Simulation summary

crystal & space group & case & functional & remark & result \\
\hline
Fe3Co4Sn2 & P-3m1 & on the lattice of Fe3Co4Ge2 & PBEsol+DMFT & - & largest local d moment surviving at long times in the paramagnet 2.430 μB; highest instantaneous on-site magnetic moment of the d electrons 2.649 μB \\
TiSnPtTe6 & R3 & - & PBEsol+DMFT & - & largest local d moment surviving at long times in the paramagnet 0.265 μB; highest instantaneous on-site magnetic moment of the d electrons 1.558 μB; quasiparticle mass enhancement 1.125 \\
CoCu4In & F-43m & -0.8% biaxial strain in the (001) plane & PBEsol+DMFT & doubtful: the result may have an error that comes from the set-up or the analysis & largest local d moment surviving at long times in the paramagnet 1.421 μB; highest instantaneous on-site magnetic moment of the d electrons 1.774 μB; quasiparticle mass enhancement 4.212 \\
SmMn$_2$Sn$_2$ & No. 139 & on the lattice of SmMn2Ge2 & PBEsol+DMFT & - & largest local d moment surviving at long times in the paramagnet 2.216 μB; highest instantaneous on-site magnetic moment of the d electrons 2.762 μB \\